Calculated properties

Zr2PdCu (P4/mmm)
functional: r²SCAN
remark: without LO-TO splitting
highest Γ-point phonon frequency: 215 1/cm

Ni6InSb (P-6m2)
functional: GGA-PBEsol
remark: without LO-TO splitting
highest Γ-point phonon frequency: 272 1/cm

BaAu2SiTe3Se (Cm), in the unit cell of BaAg2SiTe3Se
functional: r²SCAN
remark: without LO-TO splitting
highest Γ-point phonon frequency: 417 1/cm

V4RhAu3 (I4/mmm), in the unit cell of Ta4RhAu3
functional: SevenNet-0 (machine-learned potential)
remark: doubtful: it relaxed to a cell whose proportions differ from the given one's by over 8%; without LO-TO splitting
highest Γ-point phonon frequency: 121 1/cm

RbCuS (I4/mmm)
functional: r²SCAN
remark: without LO-TO splitting
highest Γ-point phonon frequency: 414 1/cm

BaPbS2 (Pm), in the unit cell of BaSnS2
functional: PET-OMAD-S (machine-learned potential)
remark: without LO-TO splitting
highest Γ-point phonon frequency: 251 1/cm

Hf3P4 (I-43d)
functional: GGA-PBEsol
remark: without LO-TO splitting
highest Γ-point phonon frequency: 343 1/cm

Ge2Sn4Se5Te (P3m1), -1.5% biaxial (11-20) strain at constant perpendicular cell length
functional: SevenNet-l3i5 (machine-learned potential)
remark: without LO-TO splitting
highest Γ-point phonon frequency: 178 1/cm

MgTeO4 (I-4)
functional: MACE-MPA-0+D3(BJ) (machine-learned potential)
remark: without LO-TO splitting
highest Γ-point phonon frequency: 806 1/cm

Nb2AlC MAX phase (P63/mmc)
functional: PET-OMat-S (machine-learned potential)
remark: without LO-TO splitting
highest Γ-point phonon frequency: 626 1/cm

SrTiSb (I4/mmm)
functional: HSE
remark: without LO-TO splitting
highest Γ-point phonon frequency: 230 1/cm

BaScAgS2Se (Cmcm), at 2 GPa
functional: GGA-PBEsol
remark: without LO-TO splitting
highest Γ-point phonon frequency: 311 1/cm

Si3CGe2 (I-4m2)
functional: r²SCAN
remark: without LO-TO splitting
highest Γ-point phonon frequency: 588 1/cm

Au5Al3 (Cmmm)
functional: PET-OMat-S (machine-learned potential)
remark: doubtful: it relaxed to a cell whose proportions differ from the given one's by over 8%; without LO-TO splitting
highest Γ-point phonon frequency: 276 1/cm

ScBiO3 (R-3)
functional: r²SCAN
remark: without LO-TO splitting
highest Γ-point phonon frequency: 575 1/cm

Zr3Co (Cmcm), [010], [001] shear strain component = +2.25%
functional: GGA-PBEsol
remark: without LO-TO splitting
highest Γ-point phonon frequency: 220 1/cm